Calculated properties

Within G0W0@ωB97X-D3(BJ)//ωB97X-D3(BJ), gaseous GeCl3(NiPr2) (name: trichloro(diisopropylamino)germane) (remark: not checked against measurements) is found to have a binding energy of occupied level 25 (counted from the highest, with levels of like energy grouped) of 28.3 eV.
gaseous MoF5(NiPr2) (name: (diisopropylamido)pentafluoromolybdenum) was studied in G0W0@ωB97X-D3(BJ)//ωB97X-D3(BJ) (remark: not checked against measurements), where its binding energy of occupied level 25 (counted from the highest, with levels of like energy grouped) equals 24.2 eV, its binding energy of occupied level 26 (counted from the highest, with levels of like energy grouped) equals 25.9 eV, its binding energy of occupied level 27 (counted from the highest, with levels of like energy grouped) equals 28.9 eV, its binding energy of occupied level 28 (counted from the highest, with levels of like energy grouped) equals 35.1 eV and its binding energy of occupied level 29 (counted from the highest, with levels of like energy grouped) equals 36.1 eV.